{"compound": "Er2Ta3Ir15", "space_group": "P4/mmm", "system": "(112) surface", "method": "DFT (r2SCAN)", "surface energy per unit area [J/m²]": 2.92}
{"compound": "Y4RuAs3", "space_group": "Pm-3m", "system": "(100) surface", "method": "DFT (r2SCAN)", "surface energy per unit area [J/m²]": 0.68}
{"compound": "PrN (100) [Fm-3m] contacted by TiSi2 (010) [Cmcm]", "method": "r2SCAN+rVV10 with HSE06 band edges", "remark": "this method failed a lab check: a barrier's change between two metals on one substrate; 4f levels left out", "n-type SBH [eV]": -0.381, "p-type SBH [eV]": 0.799}
{"compound": "BeGa2SiAs4", "space_group": "I-4", "method": "DFT (r2SCAN)", "formation energy [eV per atom]": -0.37}
{"compound": "TaSi2 on ZnS(001)", "method": "r2SCAN with HSE06 band edges", "remark": "this method failed a lab check: a barrier's change between two contacts on one III–V crystal; this method failed a lab check: a barrier's change between two nitrides or other such compounds on Si or Ge", "n-type SBH [eV]": 1.22, "p-type SBH [eV]": 2.14}
{"compound": "Nb5Si3 (100) [I4/mcm] on top of MgS (100) [Fm-3m]", "method": "r2SCAN+rVV10", "remark": "this method failed a lab check: work of separation", "work of separation W_sep [J/m²]": 1.41}
{"compound": "Fd-3m LaRu2(110) on P63mc AlN(11-20)", "method": "r2SCAN+rVV10", "remark": "this method failed a lab check: work of separation", "work of separation W_sep [J/m²]": 2.38}
{"compound": "ZnSe (110) [F-43m]/MgTe2 (110) [Pa-3]", "method": "r2SCAN+rVV10 with HSE06 band edges", "valence-band edge of ZnSe above that of MgTe2 [eV]": -0.409, "conduction-band edge of ZnSe above that of MgTe2 [eV]": 0.190}
{"compound": "Na2Te (111) [Fm-3m] contacted by PtSe2 (0001) [P-3m1]", "method": "r2SCAN+rVV10 with HSE06 band edges", "remark": "this method failed a lab check: a barrier's change between two metals on one substrate", "n-type SBH [eV]": 2.38, "p-type SBH [eV]": 0.342}
{"compound": "Ti9C4", "space_group": "P31m", "system": "compare: mixture", "method": "RPBE", "RPBE equilibrium volume [Å³ per atom]": 13.90, "RPBE formation energy [eV per atom]": -0.533, "RPBE max. site moment [μ_B]": 0.00}
{"compound": "Co (0001) [P6_3/mmc] on top of B (10-11) [R-3m]", "method": "r2SCAN+rVV10", "closest atomic contact across the interface [Å]": 2.10, "interfacial dipole energy [eV]": 0.210}
{"compound": "P-6m2 TaN(10-11) on F-43m ZnS(110)", "method": "r2SCAN+rVV10", "closest atomic contact across the interface [Å]": 2.37, "interfacial dipole energy [eV]": -0.216}
{"compound": "junction between Ga0.1875Al0.8125N and Ga0.875In0.125N, coherently strained to (0001)-oriented GaN", "method": "HSE06+SOC", "remark": "this method failed a lab check: barrier for holes", "valence-band edge of Ga0.1875Al0.8125N above that of Ga0.875In0.125N [eV]": -0.563}
{"compound": "NdPtSi", "space_group": "I4_1md", "method": "DFT (r2SCAN)", "density [g cm⁻³]": 9.54, "signed distance to the hull of all other phases (positive above) [meV/atom]": -59, "density of states at the Fermi energy [per eV per atom]": 0.66}
{"compound": "WC", "space_group": "R3m", "expt.": "WC (P-6m2): cohesive energy 8.15 eV per atom; WC (simple hexagonal, P-6m2): density 15.7 g/cm³", "method": "DFT (r2SCAN)", "density [g cm⁻³]": 15.62, "cohesive energy of the solid [eV per atom]": 7.84, "density of states at the Fermi energy [per eV per atom]": 0.242}
{"compound": "NaCl (100) [Fm-3m]/Pr2O3 (0001) [P-3m1]", "method": "r2SCAN+rVV10 with HSE06 band edges", "remark": "4f levels left out", "valence-band edge of NaCl above that of Pr2O3 [eV]": -1.46, "conduction-band edge of NaCl above that of Pr2O3 [eV]": 0.0303}
{"compound": "ZrS (001) [P4/nmm] on top of GaN (10-10) [P6_3mc]", "method": "r2SCAN+rVV10", "closest atomic contact across the interface [Å]": 2.07, "interfacial dipole energy [eV]": -0.733}
{"compound": "monolayer Bi2Te3 supported on TaS2", "method": "r2SCAN+rVV10", "unrelaxed work of adhesion [J/m²]": 0.277, "interfacial separation d_int [Å]": 3.34, "WF of the contact [eV]": 6.13, "VL shift on addition of the two-dimensional layer [eV]": -0.636}
{"compound": "MoO3 (100) [Pnma] on top of Ta2O5 (110) [C2/c]", "method": "r2SCAN+rVV10", "work of separation W_sep [J/m²]": 0.389, "closest atomic contact across the interface [Å]": 2.21, "interfacial dipole energy [eV]": -0.260}
{"compound": "I4/mcm Nb5Si3(100) on Fm-3m CaTe(100)", "method": "r2SCAN+rVV10", "closest atomic contact across the interface [Å]": 2.80, "interfacial dipole energy [eV]": 0.909}
{"compound": "Zn0.4375Cd0.5625Te/MgSe on GaSb(001)", "method": "HSE06+SOC", "conduction-band edge of MgSe above that of Zn0.4375Cd0.5625Te [eV]": 0.195, "valence-band edge of Zn0.4375Cd0.5625Te above that of MgSe [eV]": 1.69, "computed band gap Eg of Zn0.4375Cd0.5625Te [eV]": 1.48, "computed band gap Eg of MgSe [eV]": 3.36}
{"compound": "Pt (100) [Fm-3m] on top of MgO (100) [Fm-3m], coincidence cell 2", "method": "r2SCAN+rVV10", "remark": "this method failed a lab check: work of separation", "work of separation W_sep [J/m²]": 1.12}
{"compound": "Fm-3m VN(100) on Fm-3m CaO(100)", "method": "r2SCAN+rVV10", "remark": "this method failed a lab check: work of separation", "work of separation W_sep [J/m²]": 1.24}
{"compound": "PbF4 (001) [I4/mmm] contacted by Bi3Se4 (0001) [R-3m]", "method": "r2SCAN+rVV10 with HSE06 band edges", "remark": "this method failed a lab check: a barrier's change between two metals on one substrate", "n-type SBH [eV]": 0.0449, "p-type SBH [eV]": 3.71}
{"compound": "CsF (100) [Fm-3m] on top of Ba3In2O6 (001) [I4/mmm]", "method": "r2SCAN+rVV10", "work of separation W_sep [J/m²]": 0.822, "closest atomic contact across the interface [Å]": 2.72, "interfacial dipole energy [eV]": -0.979}
{"compound": "MgO (100) [Fm-3m] contacted by TaN (10-10) [P-6m2], coincidence cell 2", "method": "r2SCAN+rVV10 with HSE06 band edges", "remark": "this method failed a lab check: a barrier's change between two metals on one substrate", "n-type SBH [eV]": 5.48, "p-type SBH [eV]": 1.21}
{"compound": "Ti3AlN (111) [Pm-3m] on top of ZnO (11-20) [P6_3mc]", "method": "r2SCAN+rVV10", "closest atomic contact across the interface [Å]": 1.82, "interfacial dipole energy [eV]": 0.0233}
{"compound": "ZnS (100) [F-43m] contacted by ScS (100) [Fm-3m], coincidence cell 2", "method": "r2SCAN+rVV10 with HSE06 band edges", "remark": "this method failed a lab check: a barrier's change between two metals on one substrate", "n-type SBH [eV]": 0.537, "p-type SBH [eV]": 2.87}
{"compound": "In0.5Ga0.5As0.9375P0.0625/In0.75Al0.25As0.125P0.875 on InP(001)", "method": "HSE06+SOC", "conduction-band edge of In0.75Al0.25As0.125P0.875 above that of In0.5Ga0.5As0.9375P0.0625 [eV]": 0.534, "valence-band edge of In0.5Ga0.5As0.9375P0.0625 above that of In0.75Al0.25As0.125P0.875 [eV]": 0.424, "computed band gap Eg of In0.5Ga0.5As0.9375P0.0625 [eV]": 0.698, "computed band gap Eg of In0.75Al0.25As0.125P0.875 [eV]": 1.66}
{"compound": "CeO2 (110) [Fm-3m] on top of GeSe (001) [Pnma]", "method": "r2SCAN+rVV10", "work of separation W_sep [J/m²]": 0.701, "closest atomic contact across the interface [Å]": 1.74, "interfacial dipole energy [eV]": -0.172}
{"compound": "YOs4Si2", "space_group": "P4_2/mnm", "system": "partner: sapphire(0001)", "method": "DFT (r2SCAN)", "r2SCAN work of adhesion Wad to α-Al₂O₃(0001) [J/m²]": 2.07, "Wad/W_coh on α-Al2O3(0001) (r2SCAN)": 0.36}
{"compound": "HfNi4Be2Si2", "space_group": "P4/mmm", "method": "DFT (r2SCAN)", "density [g cm⁻³]": 8.00, "signed distance to the hull of all other phases (positive above) [meV/atom]": 44, "cohesive energy of the solid [eV per atom]": 5.26, "density of states at the Fermi energy [per eV per atom]": 0.49}